Computed values

At the rev-vdW-DF2 level, the band of the symmetric C-H stretch of CH3 bonded to Si (3 modes per cell) at the reacting site after the step SiMe3(NMe2) → SiMe3* + NMe2* on adsorbate-free InP(110) (1.5 nm² cell) (remark: the product may have lower forms) shows a bond length averaged over the stretching bonds of 1.104 Å.

At the r2SCAN+rVV10//rev-vdW-DF2 level, the reaction Si$_2$H$_6$* → SiH$_3$SiH$_2$* + H* on Si-terminated Mo$_3$Si(110) precovered with 3.0 CO per nm² (1.35 nm² cell) (remark: not checked against measurements; an adsorbate has partly split) shows a reaction energy at infinite separation of the adsorbed species of -0.47 eV.

At the B2GP-PLYP-D3(BJ)//ωB97X-D3(BJ) level, gaseous PMe2(NEtMe) (name: (ethylmethylamino)dimethylphosphine) (remark: not checked against measurements) shows a VIE of 8.12 eV and an ionization energy (adiabatic) of 6.99 eV.

At the B3LYP-D4/C-PCM level, the second intermediate in the aqueous cleavage of the Si-O bond of SiF$_3$-OSiH$_3$ (a cluster model of SiO$_2$) by water (2 further explicit waters, in pure water, associative path; at this point: adduct) shows an internuclear distance of the scissile Si–O bond to the leaving group of 1.650 Å.

At the binary-encounter-Bethe (BEB) theory on G0W0 levels//ωB97X-D3(BJ) level, gaseous Cd(OH)2 (name: dihydroxocadmium) (remark: not checked against measurements) shows a total electron ionization cross section at 12 eV of 0.225 Å², a total electron ionization cross section at 15 eV of 1.07 Å², a total electron ionization cross section at 20 eV of 2.65 Å², a total electron ionization cross section at 30 eV of 5.27 Å², a total electron ionization cross section at 50 eV of 7.82 Å² and a total electron ionization cross section at 70 eV of 8.67 Å².

According to ωB97M-V//ωB97X-D3(BJ), the gas-phase ligand-exchange reaction RuOF$_4$ + Al(CH$_3$)$_2$Cl → RuOClF$_3$ + Al(CH$_3$)$_2$F (remark: not checked against measurements) has a 298 K reaction enthalpy of -59.9 kJ mol⁻¹, a reaction Gibbs free energy (T = 100 °C, p = 1 bar) of -64.8 kJ mol⁻¹, a reaction Gibbs free energy (T = 200 °C, p = 1 bar) of -66.1 kJ mol⁻¹, a reaction Gibbs free energy (T = 300 °C, p = 1 bar) of -67.5 kJ mol⁻¹ and a reaction Gibbs free energy (T = 400 °C, p = 1 bar) of -68.8 kJ mol⁻¹.

According to r²SCAN, Hf on Ga's site next to a vacancy of O in beta-Ga2O3 (C2/m) (on the Ga site with 6 O neighbours at a mean 2.00 Å and the O site with 3 Ga neighbours at a mean 1.87 Å, net spin 1 μB at charge +2 and 0 μB at charge +1, in a metastable form at charge +2) (remark: one charge is never the lowest (negative U); the pair isn't bound at some charges; this method missed its lab check) has a (+2/+1) charge transition level above the VBM of 0.67 eV and a (+2/+1) charge transition level below the CBM of 2.35 eV.

At the ωB97X-D3(BJ) level, the encounter complex in the gas-phase protolytic reaction of W(OH)₂Cl₃ with H₂O yielding W(OH)₃Cl₂ and HCl (doublet) shows an entropy difference ΔS vs. free reactants (298 K, 1 bar) of -141.6 J/(mol K), a q$_{Hirshfeld}$ (first reactant fragment) of -0.23 e and a spin density summed over the first reactant's atoms of 0.99.

At the DD-PBE0 on HSE06 geometries level, a Ti-for-Al substitution next to a Si-for-Al substitution (TiAl–SiAl) in wurtzite AlN (charge +1, spin 1/2, about C1 symmetry, nucleus: Al with 4 N at 1.88 to 1.89 Å, 3.13 Å from the atom with the most spin) shows an aluminum-27 nuclear quadrupole coupling eQV_zz/h of -1.78 MHz and an atomic spin population (Voronoi partitioning) of 0.004 electrons.

According to r2SCAN on HSE06 geometries, a Si-for-Zn substitution next to a Cu-for-Zn substitution (SiZn–CuZn) in zincite (ZnO) (charge +2, spin 1/2, about C1 symmetry, nucleus: O with 1 Si at 1.64 Å and 2 Zn at 2.07 to 2.09 Å, 2.51 Å from the atom with the most spin) has a quadrupolar coupling constant χ of oxygen-17 of -2.94 MHz and an atomic spin population (Voronoi partitioning) of -0.002 electrons.

According to rev-vdW-DF2, the formation of HCO* and H* from HCHO* on the Ru(0001) slab with EtCp preadsorbed at a surface density of 1.9 nm⁻² (1.59 nm² cell) (remark: this method missed its lab check on clean surfaces' barriers) has an activation energy (E$_a$) relative to the adsorbed reactant state of 0.11 eV.

At the r²SCAN level, a Ca substitutional (CaC) in diamond (C) (neutral) (remark: rough, as its electronic state depends on the k-points; sensitive to a small gap between the defect's levels) shows a Ca–C bond-stretching force constant (2 nearest C neighbours) of 25.4 eV/Å² and a radial force constant per pair for the 3rd to 4th shortest Ca–C distances of 18.3 eV/Å².

According to r2SCAN with a full core hole, an O atom (neighbours Ga at 1.86 Å (which has 4 O), In at 2.14 Å (6 O), In at 2.32 Å (6 O), In at 2.39 Å (6 O)) in amorphous ternary oxide containing indium and gallium in a mole ratio of 3 to 1 (defect-free, quenched sample 7, 1 eV broadening, energy scale calibrated to ZnO's measured peak) (remark: such values missed their lab check; a learned potential made the glass) has an O K-edge absorption threshold (taken at a cross-section of 0.25 Mb) of 532.24 eV, an O K-edge XAS centroid (528–548 eV) of 538.21 eV, an O K-edge XANES peak energy (peak 1 of 2) of 534.2 eV and a hν at the 2nd of 2 O K-edge absorption maxima of 538.6 eV.

At the ωB97M-V/SMD//B3LYP-D4 level, Ge–Ge bond rupture on NH$_2$O⁻ attack in aqueous medium (germanium represented by the cluster Ge(GeH$_3$)$_2$(OH)–GeH$_3$) (3 further explicit waters, etchant at 1 mol/L, associative path) (remark: this method missed its lab check) shows a reactant-complex free energy at 25 °C, referenced to the free reactants of 3.6 kJ mol⁻¹, a relative Gibbs energy of TS1 (Ge-O bond forming and H transfer, 25 °C, separated reactants taken as zero) of 21.5 kJ mol⁻¹, a G$_{rel}$ of the 1st intermediate (adduct, T = 25 °C, referenced to separated reactants) of 11.7 kJ mol⁻¹, a free energy of intermediate 2, with the bond cleaved and a new group on the centre, relative to the isolated reactants at 25 °C of 46.9 kJ mol⁻¹, a ΔG(TS3, H transfer) vs. separated reactants at 25 °C of 78.9 kJ mol⁻¹ and a ΔG(separated reactants → product complex) at 25 °C of 7.7 kJ mol⁻¹.

At the HSE06 level, an O vacancy next to a Si-for-Hf substitution (VO–SiHf) in monoclinic HfO$_2$ (No. 14) (on the O site with 3 Hf neighbours at a mean 2.08 Å, net spin 0 μB at charge -2 and 1 μB at charge -3, in a metastable form at charge -2) (remark: it has rearranged away from the named sites; one charge is never the lowest (negative U); the host also self-traps holes; from an extrapolated curve; such barriers missed their lab check, and real ones can be far lower) shows a Marcus activation energy for hole capture by the defect in charge state -3 of 2.35 eV.

According to r2SCAN on r2SCAN+rVV10 geometries, the adsorbed product of the step WF5* → WF4* + F* (earlier: WF6 dissociates at its bond to F) on clean (0001) face of Al$_2$O$_3$ in the alpha phase (coverage 0.73 per nm²) (remark: the product may have lower forms) has a vacuum-level shift upon adsorption (vs. the adsorbate-free surface) of 1.45 eV.

At the r²SCAN level, an O self-interstitial next to a Zr-for-Y substitution (O$_{i}$–Zr$_{Y}$) in cubic Y$_2$O$_3$ (in its lowest form at each charge) (remark: one charge would lose its carrier to a band; not checked against measurements) shows a (−1/−2) charge transition level above the VBM of 4.78 eV, a pressure coefficient of the (-1/-2) transition level relative to the valence band maximum of 24 meV/GPa and a pressure coefficient of the (-1/-2) transition level relative to the conduction band, as depth below the CBM of 4 meV/GPa.

At the binary-encounter-Bethe (BEB) theory on G0W0 levels//ωB97X-D3(BJ) level, gaseous FeH(CO)3 (name: tricarbonylhydridoiron) (remark: not checked against measurements) shows a peak electron-impact total ionization cross section (TICS) of 13.7 Å² and an E(σ$_{max}$) for electron-impact ionization of 96 eV.

At the ωB97M-V/SMD//B3LYP-D4 level, the formation of ZrF$_2$(OH)$_2$ and Zr(OH)$_4$ from H$_2$O and Zr(OH)$_3$(OZrF$_2$(OH)) in an aqueous medium (undissociated molecules at 1 mol/L in pure water, no explicit solvent) (remark: checked against only a few measurements) shows a Gibbs free energy of reaction at 25 °C of 2.8 kJ mol⁻¹ and an electronic reaction energy of 43.5 kJ mol⁻¹.

According to r2SCAN+rVV10, a 3-atom Re cluster on monolayer MoS2 (lowest form found, unreacted with the surface) (remark: this method missed its lab check; rests on an intact structure that is metastable against reacting with the surface) has an E$_{form}$ per atom (vs. bulk metal) of 4.12 eV and an average binding energy per atom of the supported cluster, free-atom reference (positive = bound) of 3.84 eV.

At the HSE06 level, C on Si's site next to Zr on Si's site in alpha-quartz SiO2 (P3221) (charge -1, spin 1/2, about C1 symmetry, nucleus: O with 1 C at 1.38 Å and 1 Si at 1.63 Å, 1.38 Å from the atom with the most spin) (remark: a lower, rearranged state exists) shows a ¹⁷O A$_{iso}$ of -16.3 MHz, an electron–nuclear dipolar coupling constant T for ¹⁷O (A∥ = A$_{iso}$ + 2T) of -17.5 MHz, a quadrupolar coupling constant χ of oxygen-17 of -8.41 MHz, a η$_Q$ of 0.58, an atomic spin population (Voronoi partitioning) of 0.093 electrons and a site-projected net spin of s character (PAW sphere) of 0.002 electrons.

At the HSE06 on r2SCAN geometries level, a Ga atom (neighbours O at 1.84, 1.84, 1.84 and 1.92 Å; nearest metal Ga at 3.03 Å; 4.82 Å from the defect) at an O vacancy (charge +1; the missing O was bonded to 2 Ga and 1 Zn; nearest metals Ga at 1.7 Å, Ga at 1.8 Å, Zn at 2.1 Å, Zn at 3.1 Å and Ga at 3.3 Å) in amorphous ternary oxide containing gallium and zinc in a mole ratio of 2 to 1 (remark: a learned potential made the glass; this form is never the stable one in HSE06) shows a spin-up minus spin-down s-electron count in the atomic PAW sphere of 0.004 electrons, a p contribution to the atom's net spin in its projector augmented-wave (PAW) sphere of 0.002 electrons and an on-site d spin population (PAW sphere) of 0.001 electrons.

According to RPBE//rev-vdW-DF2, the reaction Rh(CH2CHCHCH2)(Cp)* → Rh(cyclo[CCHCHCHCH])(CH2CHCHCH2)* + H* on Rh(100) (remark: an adsorbate's ring lies on the surface, and has nearly left its metal; it probably has a faster way to split) has an activation energy (E$_a$) relative to the adsorbed reactant state of 0.52 eV.

According to rev-vdW-DF2//r2SCAN+rVV10, the ligand transfer F* + BCl3 → Cl* + BFCl2, which hands Cl to a top In atom (originally bonded to 6 F; already with 2 Cl in place of as many F) on InF3(01-12) (1.17 nm² cell) (remark: not checked against measurements; other bonds change too) has a ΔE$_{rxn}$ (separated reactants → adsorbed products, before desorption) of -1.09 eV.

At the PBEsol ΔSCF on HSE06 geometries level, an O atom (bonded to 2 Si at 1.60 to 1.61 Å with an angle of 142°; 3.5 Å from the defect's centre; 4.2 Å into the amorphous Si4O5N2 from the other interface) at an N dangling bond (backed by two Si) with O in place of the N (charge 0; 3.6 Å into the amorphous Si4O5N2 from the interface) in a stack of Si4O5N2 on Si(001) (remark: atoms' shifts narrowly missed their lab check; one small model of the interface) shows an O 1s binding energy shift with respect to the same atom without the defect of -0.12 eV, an initial-state O 1s binding energy shift relative to the same atom in the defect-free structure of -0.17 eV and an O 1s ΔBE, final-state part (with defect minus without, same atom) of 0.05 eV.

At the HSE06 ΔSCF level, an O atom (bonded to 2 Si at 1.61 to 1.63 Å with an angle of 140°; 1.6 Å from the defect's centre; 2.9 Å into the amorphous SiO2 from the interface) at a Si dangling bond (backed by three O) (charge 0; spin moment 1 μB; 3.3 Å into the amorphous SiO2 from the interface) in a stack of compressively strained SiO$_2$/Si(001) (1.5% biaxial) (remark: atoms' shifts narrowly missed their lab check; one small model of the interface; the mean of any spin-split line) shows an O 1s binding energy shift with respect to the same atom without the defect of -0.12 eV.

According to rev-vdW-DF2, SiH$_3$SiH$_2$SiH$_2$* on TaSi$_2$(10-12) (Si-terminated) with 6.5 I per nm² pre-adsorbed (1.53 nm² cell) (remark: an adsorbed state may be short-lived; the search may have missed a lower arrangement of the layer) has a net Bader charge of the adsorbate of -0.05 e, a ΔΦ$_{ads}$ of 0.05 eV and a highest harmonic vibrational frequency of the adsorbate of 2193 cm-1.

At the HSE06 level, a C-for-B substitution next to a Be-for-B substitution (CB–BeB) in hexagonal BN (at the measured lattice, charge -1, spin 1/2, about Cs symmetry, nucleus: N with 1 C at 1.36 Å, 1 B at 1.41 Å and 1 Be at 1.56 Å, 1.36 Å from the atom with the most spin) shows a nitrogen-14 hyperfine interaction tensor eigenvalue closest to zero of -3.91 MHz, a ¹⁴N A-tensor eigenvalue of intermediate magnitude of -8.32 MHz, a largest-magnitude principal component of the nitrogen-14 hyperfine interaction of -8.66 MHz and a core contribution to A$_{iso}$(¹⁴N) of -0.28 MHz.

According to rev-vdW-DF2, free-standing puckered GeS ML with Se at one S site (remark: an unsure charge correction; its spin or shape changed in this method; such values missed their lab check) has a (+2/+1) charge transition level above the VBM of -0.38 eV, a (+2/+1) charge transition level below the CBM of 2.04 eV and a Fermi-level position of the +2/+1 charge-state transition, with the vacuum level as zero of -5.54 eV.

According to rev-vdW-DF2, the CH$_3$CHCH$_2$ adsorbate on the CoAl(110) slab with mixed Al–Co termination and a pre-existing adlayer of 6.6 AlCl units per nm² (0.91 nm² cell) has a net Bader charge of the adsorbate of -0.72 e, a ΔΦ$_{ads}$ of -0.26 eV and a highest harmonic vibrational frequency of the adsorbate of 3041 cm-1.

At the rev-vdW-DF2 level, the band of the symmetric Mo-N stretch of NH2 bonded to two Mo (2 modes per cell) at the reacting site after the step N2H4 → NH2* + NH2* (N2H4 dissociates at its N-N bond) on Mo(110) (clean) (1.1 nm² cell) (remark: such values missed their lab check in r2SCAN+rVV10; the product may have lower forms) shows an intensity-weighted band centre (harmonic) of 501 cm-1.

According to r²SCAN, an O atom (bonded to 1 Ga and 3 Zn; to 1 Ga and 2 Zn without the defect; 3.61 Å from the defect) at an O vacancy (charge +2; the missing O was bonded to 3 Zn; nearest metals Zn at 1.8 Å, Zn at 1.9 Å, Ga at 3.0 Å, Ga at 3.1 Å and Ga at 3.2 Å) in amorphous ternary oxide containing gallium and zinc in a mole ratio of 1 to 2 (remark: such values missed their lab check; a learned potential made the glass; includes a lasting rearrangement of the glass) has a ¹⁷O C_Q of 3.60 MHz and an asymmetry parameter η of the electric field gradient tensor of 0.75.